First-principles data

We ran r2SCAN+SOC on a (10-10)-oriented RuTa2N3 surface in P-62m (d_slab = 13.3 Å) and found that its DOS within ~0.2 eV of EF is 0.554 states/eV per atom. When a (001) film of BaCaSn (about 10 Å thick, with Pd for the outermost Ba) is calculated with rVV10, the calculated bandgap is 0.00 eV. When GaRhRuTa in I-4m2 is calculated with GGA-PBEsol, the lowest optical phonon frequency at Γ (imaginary shown as negative) is 127.5 cm-1. We ran HSE on P substituting for N in Ti2ZnN in P63/mmc (1 in 8) and found that its substitution energy is 3.49 eV. When Ni3PdFe in P-1 is calculated with GGA-PBEsol, the polycrystalline P-wave velocity is 5.860 km/s, the isotropic aggregate VS is 3.043 km/s and the Debye temperature from elastic wave velocities is 449.1 K. When Y on the Sr site (YSr) in PtSr3 in P312 (substitution level 1/18) is calculated with r2SCAN+SOC, the DOS within ~0.4 eV of EF is 0.661 states/eV per atom. We ran HISS on a (001)-oriented FeYF6 surface in Fm-3m (d_slab = 12.3 Å) and found that its magnetization M is 0.62 μB/atom. We ran r2SCAN+SOC on NbSi3C4 in Pm and found that its DOS within ~0.4 eV of EF is 0.186 states/eV per atom. We ran r2SCAN+D3(BJ) on a (010)-oriented Na2KP surface in Pmmn (d_slab = 9.6 Å) and found that its calculated Eg^dir is 0.776 eV. When a (001)-oriented SnCaF6 surface in Fm-3m (d_slab = 8.4 Å) is calculated with PET-OMat-S (machine-learned potential), the E_surf is 0.29 J m-2. We ran r²SCAN on Al on the As site (AlAs) in Cu3AsTe4 in Pmn2_1 (substitution level 1/4) and found that its substitution energy is -1.69 eV. We ran r²SCAN on a 2D slab of ordered BiSbS1.5Te1.5 and found that its cell length a is 4.156 Å, its b is 7.212 Å and its separation of the outermost nuclei along the surface normal is 7.587 Å. We ran GGA-PBEsol on a (010)-oriented ordered Cs0.5Rb0.5InO surface in Cm (d_slab = 7.1 Å) (remark: doubtful: the cells may differ in a second way, such as a distortion that only some of them made, so their differences needn't come from the stated change) and found that its conduction band minimum below the vacuum level is 2.27 eV. When a (101)-oriented AgLa3Mg2 surface in P4/mmm (d_slab = 11.0 Å) is calculated with HSE (remark: doubtful: it includes the strain energy of another functional's geometry), the E_surf is 0.91 J m-2. We ran HSE on a neutral vacant Te site (VTe) in a sheet of SnTeS4 (supercell of 36 atoms) and found that its conduction band minimum below the vacuum level is 6.22 eV. When Ga on the Ge site (GaGe) in Co4Fe3Ge2 in P-3m1 (substitution level 1/8) is calculated with GGA-PBEsol, the DOS within ~0.4 eV of EF is 0.780 states/eV per atom, the spin polarization near the Fermi level is -44.29 %, the total spin moment ms of the cell is 49.96 μ_B and the maximum site-projected spin moment is 2.778 μ_B.